Simulation summary

Formula  System  Method  Remark  Result
HfO2 (monoclinic, P21/c)  clamped to the polar phase's (101) plane at -2% biaxial strain, in its own lowest orientation  r2SCAN+rVV10  the monoclinic phase is strongly distorted  CN_eff(Hf) 6.2; mean interatomic distance from Hf to its bonded neighbors 2.103 angstrom; CN_eff(O) 3.1; mean interatomic distance from O to its bonded neighbors 2.107 angstrom
tetragonal P42/nmc Hf0.5Zr0.5O2  clamped to the polar phase's (111) plane at -3% biaxial strain, in its own lowest orientation, one quasi-random Hf16Zr16O64 cell  r2SCAN+rVV10  the tetragonal cell is distorted, and is tetragonal only on average  CN_eff(Hf) 6.1; mean interatomic distance from Hf to its bonded neighbors 2.114 angstrom; CN_eff(Zr) 6.1; mean interatomic distance from Zr to its bonded neighbors 2.124 angstrom; CN_eff(O) 3.1; mean interatomic distance from O to its bonded neighbors 2.123 angstrom